Calculated properties

Task: estimate the transition-state theory on rev-vdW-DF2//r2SCAN+rVV10 result for the reaction O-[C3H9Si]* + Ru(EtCp)2 → O-Ru(EtCp)* + [C3H9Si]EtCp (Ru(EtCp)2 = bis(ethylcyclopentadienyl)ruthenium) at a full inhibitor layer of (dimethylamino)trimethylsilane (bound by SiMe3(NMe2) + H* → SiC3H9* + C2H7N; 3.0 per nm²), less one molecule per cell, on hydroxylated monoclinic ZrO2(-111), with 4.5 bridging OH per nm² (1.33 nm² cell, gas at 10 Pa) (remark: not checked against measurements; from a constrained structure, not a true saddle; the final products' energy is unknown; with estimated vibrations).
Answer: log10 of the net rate per site in s⁻¹, ignoring competing reactions (150 °C) -50.8, log10 of the net rate per site in s⁻¹, ignoring competing reactions (250 °C) -41.4 and log10 of the net rate per site in s⁻¹, ignoring competing reactions (350 °C) -35.1

Q: What does transition-state theory on optB88-vdW//r2SCAN+rVV10 give for the reaction Ru(EtCp)2 → C14H17Ru* + H* (by C-H scission; Ru(EtCp)2 = bis(ethylcyclopentadienyl)ruthenium) at a full inhibitor layer of pyrrole (bound by pyrrole → C4H4N* + ½ H2; 4.0 per nm²), less one molecule per cell, on Cu (111), bare (1.48 nm² supercell, gas pressure 10 Pa) (remark: not checked against measurements; assumes that the H is carried off; with estimated vibrations)?
A: The log10 of the net rate per site in s⁻¹, ignoring competing reactions (150 °C) is -6.7, the log10 of the net rate per site in s⁻¹, ignoring competing reactions (250 °C) is -5.4 and the log10 of the net rate per site in s⁻¹, ignoring competing reactions (350 °C) is -4.6.

Q: What does HSE06//r2SCAN+rVV10 give for the reaction OH(surface) + HBr(g) → Br(surface) + H2O(g) on restructured hydroxylated hexagonal La₂O₃(0001) carrying OH, following ligand exchange of 10.0 OH nm⁻² for Br (surface area of 1.20 nm² per cell) (remark: not checked against measurements; a rebuilt layer, which a real surface needn't reach)?
A: The mean reaction energy (from zero up to this coverage) is -0.87 eV and the mean reaction energy (from 7.5 per nm² up to this coverage) is -0.65 eV.

Task: estimate the r2SCAN result for a P_Ga center in GaAs (q = +2).
Answer: Bader charge of As (mean over 4 atoms 2.4 Å from the defect's centre) -0.37 e and Bader charge of Ga (mean over 12 atoms 4.0 Å from the defect's centre) 0.66 e

Task: estimate the transition-state theory on optB88-vdW//r2SCAN+rVV10 result for the reaction [C2F3O2]* + Ru(tmm)(CO)3 → [C2F3O2]Ru(tmm)(CO)2* + CO (Ru(tmm)(CO)3 = tricarbonyl(trimethylenemethane)ruthenium) at a full inhibitor layer of CF3COOH (bound by CF3COOH + NH2* → C2O2F3* + NH3; 3.4 per nm²), less one molecule per cell, on amorphous Si3N4 with 4.3 NH2 and 4.3 NH per nm² (1.16 nm² cell, gas at 10 Pa) (remark: not checked against measurements; an unconfirmed saddle; its edge-sharing tetrahedra may be unusually reactive; one patch of a glass that a learned potential made; the slab has a lower form; with estimated vibrations).
Answer: log10 of the rate constant of the reaction from the adsorbed state in s⁻¹ (250 °C) -3.7

Q: What does r2SCAN + one-dimensional multiphonon theory with HSE06 coupling give for a Pt_Si center in 4H-SiC (h configuration on the Si sublattice, M(q = +1) = 1 μ_B, M(q = 0) = 2 μ_B) (remark: the spin is unsure; from an extrapolated curve; other routes probably dominate; such values missed their lab check badly, and real capture can be far faster)?
A: The direct multiphonon capture cross-section at 300 K (electron capture at charge +1) is 1.5e-23 cm² and the direct multiphonon capture cross-section at 300 K (hole capture at charge 0) is 1.8e-17 cm².

Task: estimate the LAK + Landauer transport result for the metal-to-metal interface of bcc W(110) with an interfacial O dose of 45.8 × 10¹⁴ at/cm² (sequence from the lowest layer up, close-packed atomic rows parallel to each other) (remark: the same calculation in r2SCAN missed its lab check on sharp joins of pure metals; an idealized interface; tunneling, so only an order of magnitude; a lower structure may exist).
Answer: specific resistance 237 fΩ m², mean electron reflection probability 99.4 % and Landauer conductance per area 0.004197 ×10¹⁵ S/m²

Q: What does RPBE ΔSCF on r2SCAN+rVV10 geometries give for a surface Ru atom (bonded to 6 Al and 4 Ru, and to N and O of the adsorbate; level with the adsorbate-free surface's top heavy atom) beside reacted NO (split into N (on Al and Ru) and O (on Al and Ru)) on pristine RuAl(110) (coverage = 1.00/nm2) (remark: its lab check passed, but had no case like this; other products may be lower)?
A: The core-level Ru 3d5/2 binding-energy shift (relative to the substrate's own line) is 0.68 eV.

Q: What does PBE0-D3(BJ)//ωB97X-D3(BJ) give for the vapor-phase elimination of atomic S from WO₂S to give WO₂ (remark: not checked against measurements)?
A: The bond dissociation energy at 0 K is 4.50 eV.

Q: What does optB88-vdW//r2SCAN+rVV10 give for the reaction hexyne → C6H10(HO)* (in which the surface's Si-O bond parts, with what it took from the surface in brackets; hexyne = 3-hexyne) on amorphous SiO₂ surface with an OH density of 4.1 nm⁻² (A = 1.45 nm² per cell) (remark: not checked against measurements; one patch of a glass that a learned potential made; the slab has a lower form)?
A: The reaction energy (from the separated reactants to the adsorbed products, with the surface annealed) is -1.06 eV.

Task: estimate the scalar-relativistic PBE0 result for a pair of neutral Se and Xe atoms in vacuum (most stable electronic state found, E = 0 for the dissociated atoms) (remark: not checked against measurements).
Answer: interaction energy (2.2 Å apart) 1.645 eV, interaction energy (2.4 Å apart) 0.825 eV, interaction energy (2.6 Å apart) 0.675 eV, interaction energy (2.8 Å apart) 0.452 eV, interaction energy (3 Å apart) 0.199 eV and interaction energy (3.25 Å apart) 0.060 eV

Task: estimate the ωB97M-V//ωB97X-D3(BJ) result for the gas-phase silylation In(CH3)3 + SiH2Cl2 → In(SiHCl2)(CH3)2 + CH4.
Answer: Eckart tunneling factor at the highest transition state (100 °C) 6.5, Eckart tunneling factor at the highest transition state (200 °C) 2.7, Eckart tunneling factor at the highest transition state (300 °C) 1.9 and Eckart tunneling factor at the highest transition state (400 °C) 1.6